Calculated properties

Task: estimate the r2SCAN+rVV10 result for C7H5N3OS in P2_1/c.
Answer: electron density of states mass 5.5 m_e, effective density of conduction states at 300 K 3.3e+20 per cm³, distance to the next conduction band 0.00 eV, hole mass 5.3 m_e, hole density of states mass 4.5 m_e and effective density of valence states at 300 K 2.4e+20 per cm³

Q: What does r2SCAN+U give for NiP4O11 in P-1?
A: The gap slope with pressure is 21.6 meV/GPa, the calculated gap slope with log volume is -0.86 eV, the calculated least direct gap slope with log volume is -1.64 eV, the log moment slope with log volume is -0.03 and the hydrostatic bulk modulus is 39.7 GPa.

Q: What does DFT-r2SCAN give for LaAgZn in Pnma?
A: The field gradient Vzz (La) is 6.43 ×10²¹ V/m², the field gradient's asymmetry (La) is 0.46, the quadrupole coupling size (La) is 32.1 MHz, the highest NQR line (La) is 6.72 MHz, the field gradient Vzz (Ag) is 10.7 ×10²¹ V/m² and the field gradient's asymmetry (Ag) is 0.03.

Task: estimate the r2SCAN+rVV10 result for CsRbAu2Se2 in Amm2.
Answer: formation energy -0.8 eV per atom

Task: estimate the DFT-r2SCAN result for YNiPdSn in F-43m.
Answer: electrons per atom (filled shells, Y 4d) 2.2, band centre from the Fermi level (filled shells, Y 4d) -2.79 eV, electrons per atom (filled shells, Ni 3d) 9.0, band centre from the Fermi level (filled shells, Ni 3d) -1.50 eV, electrons per atom (filled shells, Pd 4d) 9.3 and band centre from the Fermi level (filled shells, Pd 4d) -3.45 eV

Q: What does DFT-r2SCAN give for Rb2MgPd2O6 in C2/m?
A: The mean Bader basin volume (Rb) is 22.4 Å³, the mean Bader basin volume (Mg) is 4.7 Å³, the mean Bader basin volume (Pd) is 11.5 Å³ and the mean Bader basin volume (O) is 13.7 Å³.

Task: estimate the DFT-r2SCAN result for Pb2MgReO6 in Fm-3m.
Answer: states at the Fermi level 0.32 per eV per atom

Task: estimate the DFT-r2SCAN result for Mn2CoGaC in P4/mmm.
Answer: interband ε2 (0.5 eV) 41, interband ε2 (0.75 eV) 41, interband ε2 (1 eV) 31, interband ε2 (1.25 eV) 19, interband ε2 (1.5 eV) 17 and interband ε2 (2 eV) 11